Simulation summary

a-InGaZnO (In:Ga:Zn = 5:1:3), O atom (bonded to 3 In and 1 Zn; to 2 In and 2 Zn without the defect; 3.73 Å from the defect) at an O vacancy (charge +2; the missing O was bonded to 1 In, 1 Ga and 1 Zn; nearest metals Ga at 1.8 Å, Zn at 2.1 Å, In at 2.4 Å, Zn at 3.3 Å and In at 3.4 Å)
functional: r²SCAN
remark: not checked against measurements; a learned potential made the glass; without the cell's charged background, about 0.2 eV higher per unit of positive charge; with the core hole its sign may differ
initial-state ΔBE(O 1s) vs. the O mean in the defect-free film: 0.07 eV
O 1s binding energy shift without final-state effects, relative to the same atom in the absence of the defect: 0.33 eV

pristine TiN(100), ordered monolayer of the carboxylic acid C7HF5O2 (R-COOH → RCOO* + ½ H2, R = pentafluorophenyl), molecules packed at 3.2 per nm², 2 to a cell
functional: r²SCAN+rVV10 on rev-vdW-DF2 geometries
remark: this kind of calculation missed its lab check; such changes were mostly too negative
change in work function after coating (Δφ): 1.38 eV

TaN(001)/a-SiO2/TaN(001) MIM structure with 4.0 added oxygen atoms per nm², Ta atom (bonded to 6 N at 1.78 to 2.54 Å; bonded to the added N; in the electrode's outer plane) at interstitial N (2.0 Å into the amorphous SiO2 from the electrode's outer plane) in a stack
functional: r²SCAN
remark: one small model of the interface; atoms move off their sites
ground-state net Bader charge on the tantalum atom: 2.38 e

clean AlAs(001)-c(4×4)β, reaction HCl(g) → Cl* + H* (dissociative adsorption) at the two atoms of one dimer (bare As and bare As), the dimer is the middle one of its block, 1.28 nm² cell
functional: HSE06-D3(BJ)//r²SCAN+rVV10
remark: its k-points omit Γ, so the gap may be too wide
calculated energy gap of the unreacted thin slab including surface states: 1.63 eV
highest occupied level of the slab relative to the vacuum level before the reaction: -5.55 eV
E_LUMO − E_vac of the slab before reaction: -3.92 eV
calculated band gap of the thin slab at the transition state (surface states included): 1.45 eV
calculated post-reaction bandgap of the thin slab with surface states included and the products still adsorbed: 1.34 eV

zircon-type HfSiO4, defect pair of aluminum replacing silicon and nitrogen replacing oxygen (Al(Si)–N(O)), charge +3, spin 1/2, about C1 symmetry, nucleus: O with 1 N at 1.16 Å and 2 Hf at 2.41 to 2.64 Å, 1.16 Å from the atom with the most spin
functional: DD-PBE0 on HSE06 geometries
a_iso(¹⁷O): -13.0 MHz
electron–nuclear dipolar coupling constant T for ¹⁷O (A∥ = A_iso + 2T): -46.1 MHz
¹⁷O quadrupole coupling constant: 7.72 MHz
spin-up minus spin-down electron count in the atom's Voronoi cell: 0.226 electrons

clean α-Al2O3(0001) surface, Ta atom (bonded to 5 N) of intact adsorbed Ta(NMe2)5, adsorbed at a surface density of 0.73 × 10¹⁴ per cm²
functional: r²SCAN+rVV10
remark: partly dissociated, with a bond stretched by over 18%; at best metastable, as a reacted form is lower
smallest bond length d(Ta–N): 1.95 Å
d_max(Ta–N): 2.44 Å
vertical distance above the highest heavy atom of the adsorbate-free surface: 3.3 Å

bare monoclinic HfO2(-111), surface Hf atom (bonded to 6 O, and to F of the adsorbate; 1.3 Å below the adsorbate-free surface's top heavy atom; one of 4 alike) beside the adsorbed product of the step WF6 → WF5* + F*, coverage 0.76 per nm²
functional: r²SCAN ΔSCF on r²SCAN+rVV10 geometries
remark: its lab check passed, but had no case like this; the product may have lower forms; less sure for a transition metal in a compound
Hf 4f7/2 core-level shift with respect to the substrate line: 0.18 eV
Hf 4f7/2 BE shift from the substrate line (initial-state part only): 0.02 eV
relaxation contribution to the Hf 4f7/2 chemical shift with respect to the substrate peak: 0.16 eV

amorphous In-Ga-Zn oxide (In:Ga:Zn = 3:1:2), In atom (with a share of the trapped electrons; neighbours O at 2.23, 2.25, 2.28 and 2.30 Å; nearest metal Zn at 3.10 Å; 1.66 Å from the defect) at an O vacancy with one H 3.3 Å away (charge -1; as H on metal; the missing O was bonded to 3 In and 1 Zn; the metals nearest to the vacant site are In at 1.7 Å, In at 2.1 Å, In at 2.5 Å, In at 2.7 Å and Zn at 3.7 Å)
functional: r²SCAN
remark: such values missed their lab check, which had only other elements; a learned potential made the glass; it may ionize in a larger cell; metals trap two of the electrons, and in HSE06 such forms are almost never as stable as charge +1; the sign means little, as η is near 1
QCC C_Q for In-115: 78 MHz
EFG tensor asymmetry: 0.62

sphalerite (ZnS), defect pair of chlorine replacing sulfur and a zinc vacancy defect (Cl(S)–Vac(Zn)), defect charge of -1
functional: r²SCAN
remark: such values missed their lab check, which had only other elements
initial-state EB(defective) − EB(pristine) for S 2p, averaged over 3 atoms 2.9 Å from the defect center: -1.29 eV
initial-state EB(defective) − EB(pristine) for Zn 2p, averaged over 3 atoms 3.0 Å from the defect center: -0.11 eV
initial-state EB(defective) − EB(pristine) for Zn 2p, averaged over 6 atoms 3.9 Å from the defect center: -0.58 eV
initial-state EB(defective) − EB(pristine) for Zn 2p, averaged over 3 atoms 4.7 Å from the defect center: -0.63 eV

S vacancy with added NH near the interface of amorphous HfO2 on single-layer WS2, 1.5 Å from interface 1 in monolayer WS2
functional: r²SCAN+rVV10
remark: one site in one model; the passivant doesn't stay bonded at the defect; includes a wider rearrangement of the stack; not checked against measurements
free-radical NH binding energy (positive for binding), total charge 0 unchanged: 6.91 eV
binding energy (positive if bound) relative to a free NH radical (Fermi level at the VBM of monolayer WS2): 7.12 eV
binding energy (positive if bound) relative to a free NH radical (Fermi level at mid-gap of monolayer WS2): 6.91 eV
binding energy (positive if bound) relative to a free NH radical (Fermi level at the CBM of monolayer WS2): 6.54 eV

Ta4N5 [I4/m], lanthanum replacing tantalum (La(Ta))
functional: r²SCAN
remark: not checked against measurements
defect formation energy of dissolved La, chemical potentials fixed by bulk La and bulk Ta: 2.47 eV

a-Si2N2O with coverages of 1.7 nm⁻² for NH2, 3.4 nm⁻² for OH and 3.4 nm⁻² for NH, etch step (*NH)(*O)SiF2 + H2O(g) → (*NH)SiF2(OH) + *OH (H2O breaking the Si-O back bond; once the site has reacted with 1 HF), Si centre, initial d(Si–F) = 1.58, 1.60 Å, d(Si–O) = 1.62 Å, d(Si–N) = 1.68 Å, breaking the bond initially 1.62 Å long, 1.18 nm² cell
functional: transition-state theory on rev-vdW-DF2//r²SCAN+rVV10
remark: r2SCAN+rVV10 missed its lab check on barriers; a higher saddle may lie on the way; its edge-sharing tetrahedra may be unusually reactive; one patch of a glass that a learned potential made; one site of one small amorphous model; the surface is metastable, as it has a lower form
log10 of the rate constant in s⁻¹ for reaction from the adsorbed state at 25 °C: -14.7
log10 of the rate constant in s⁻¹ for reaction from the adsorbed state at 250 °C: -3.2
log10 of the rate constant in s⁻¹ for reaction from the adsorbed state at 600 °C: 2.8

trimethylsilylated α-cristobalite SiO2(101) (2.4 OSiMe3/nm², 2.4 OH/nm²), Cl atom (bonded to Mo; accepting an H bond from O; one of 2 alike) of intact adsorbed MoCl5, adsorbed at a surface density of 0.61 × 10¹⁴ per cm²
functional: HSE06 ΔSCF on r²SCAN+rVV10 geometries
remark: not checked against measurements; one of several forms of this termination
Cl 2p3/2 core-level shift (CLS) from the line of Cl bound to H in gas-phase HCl: -3.62 eV

am-Ga2O3, Ga atom (neighbours O at 1.82, 1.83, 1.98, 2.01 and 2.22 Å; nearest metal Ga at 2.82 Å; 2.66 Å from the defect) at an O vacancy (charge +2; the missing O was bonded to 3 Ga; nearest metals Ga at 2.4 Å, Ga at 2.7 Å, Ga at 2.8 Å, Ga at 3.0 Å and Ga at 3.0 Å)
functional: HSE06 ΔSCF on r²SCAN geometries
remark: not checked against measurements; a learned potential made the glass; without the cell's charged background, about 0.2 eV higher per unit of positive charge
Ga 2p BE shift vs. mean Ga BE of the defect-free film: 0.30 eV

α-AlF3(01-12) at its sixfold site, reaction Al* + 3 F* + 2 CH3COOH(g) → Al vacancy + AlF(CH3COO)2(g) + 2 HF(g) at a top Al atom (originally bonded to 6 F), 1.92 nm² cell
functional: r²SCAN+rVV10
remark: this method missed its lab check on which materials etch
overall reaction energy per removed atom: 5.31 eV

rock-salt MgO, defect pair of boron replacing magnesium and sodium replacing magnesium (B(Mg)–Na(Mg)), charge 0, atom: O with 1 B at 1.40 Å, 3 Mg at 2.14 to 2.25 Å and 1 Na at 2.24 Å, 1.4 Å from the defect
functional: PBEsol ΔSCF on r²SCAN geometries
remark: such values missed their lab check
O 1s core-level binding energy shift from the defect-free crystal: 1.53 eV

4H-SiC, defect pair of arsenic replacing silicon and phosphorus replacing silicon (As(Si)–P(Si)), energetically preferred configuration in each charge state
functional: DD-r²SCAN
remark: the pair may not be bound; not checked against measurements
minimum principal component of the elastic dipole tensor, charge state +2, Fermi level at the valence band maximum (positive for expansion): -6.2 eV
second-largest principal value of the elastic dipole tensor Pij at q = +2 with the Fermi level at the valence band edge (positive sign for expansion): 1.9 eV
largest principal value of the elastic dipole tensor in charge state +2 with the Fermi level at the VBM (positive for lattice expansion): 2.2 eV

the reaction SiH3Cl* → SiH3* + Cl* on Si-terminated IrSi(011) (axes b < a < c) precovered with 8.9 Cl per nm², 1.57 nm² cell
functional: harmonic transition-state theory on r²SCAN+rVV10//rev-vdW-DF2
remark: the same calculation in rev-vdW-DF2 missed its lab check on clean surfaces' barriers; the layer rearranges into a higher form than its reference, and a lower one may exist
log10 of the forward rate constant in s⁻¹ at 200 °C: -11.3
log10 of the forward rate constant in s⁻¹ at 300 °C: -7.3
log10 of the forward rate constant in s⁻¹ at 400 °C: -4.4
log10 of the backward rate constant in site⁻¹ s⁻¹ at 300 °C and unit coverages: -11.7
log10(sr) at 300 °C, with sr the reactive sticking coefficient without blocking by the layer: -20.2

SrTiO3 in non-crystalline form, reaction Ti-O + NH3 → Ti-NH2 + H-O of one molecule with one Ti-O bond, at one 1.98 Å bond picked for a low transition state and for a low product, with the attacked Ti bonded to 5 O, and the leaving O to 3 Ti and 1 Sr at angles of 96°, 107° and 156° to the bond
functional: transition-state theory on r²SCAN+rVV10
remark: not checked against measurements; a learned potential made the glass; other bonds change too; the search is unsure in glasses with a metal; the attacked bond doesn't fully break; no tunnelling or back reaction
lg k at 400 °C (rate constant k in s⁻¹, reactant molecule already beside the bond): 12.8
base-10 logarithm of the per-bond reaction rate in s⁻¹ under equilibrium with the gas phase (p = 1 bar, T = 400 °C): 3.6
lg k at 900 °C (rate constant k in s⁻¹, reactant molecule already beside the bond): 13.1
base-10 logarithm of the per-bond reaction rate in s⁻¹ under equilibrium with the gas phase (p = 1 bar, T = 900 °C): 4.0

rutile TiO2 [P42/mnm], iridium replacing titanium (Ir(Ti)), charge +2, spin 3/2, about D2h symmetry, nucleus: O with 3 Ti at 1.95 to 1.97 Å, 3.54 Å from the atom with the most spin, mean of 4 alike
functional: HSE
¹⁷O principal hyperfine coupling constant (smallest in magnitude): 0.00 MHz
¹⁷O A-tensor eigenvalue of intermediate magnitude: -0.83 MHz
principal component of A(¹⁷O) with the largest absolute value: -1.43 MHz
core-polarization contribution to the ¹⁷O isotropic hyperfine coupling constant: 0.51 MHz

cubic InP [F-43m], defect pair of nitrogen replacing phosphorus and a phosphorus-on-indium antisite defect (N(P)–P(In)), charge 0, C3v symmetry, local vibrational mode: the highest of 7 found about its light atoms, 2-fold degenerate
functional: RPBE at r²SCAN's lattice
remark: further local modes may be missing
ω_harm (64-site cell, 1 k-point): 541 cm⁻¹

Cu [Fm-3m], Co-Cl complex formed by replacing two Cu atoms with one Co and one Cl, supercell size: 108 sites
functional: r²SCAN
remark: not checked against measurements; a lower filling of the d orbitals may be missing; only an order of magnitude, with no vibrational entropy
log₁₀ K_pair at 100 °C (dilute-limit equilibrium ratio of pair concentration to the product of isolated-solute concentrations, all per host atom): 1.8
log₁₀ K_pair at 400 °C (dilute-limit equilibrium ratio of pair concentration to the product of isolated-solute concentrations, all per host atom): 1.7

reaction Ni(Cp)* → Ni(cyclo[CCHCHCHCH])* + H* on Si-terminated NiSi2(111) precovered with 15.6 Ni per nm², slab cell with a surface area of 1.15 nm²
functional: RPBE//rev-vdW-DF2
remark: it binds differently on the clean surface
coverage-induced shift of the transition-state energy from its clean-surface value, both relative to the gas phase: -0.34 eV

the reaction Ru(Me-amd)2* → Ru(CH3NC(CH3)NCH2)(Me-amd)* + H* on Al/Ru-terminated RuAl(110), Me-amd: N,N'-dimethylacetamidinate
functional: rev-vdW-DF2
transition-state C–H bond length for the bond being broken: 1.34 Å
ν_imag of the transition state (magnitude, slab frozen): 469 cm⁻¹
total net Bader charge of the adsorbed species in the TS geometry: -1.10 e
zero-point energy correction to the forward activation energy: -0.14 eV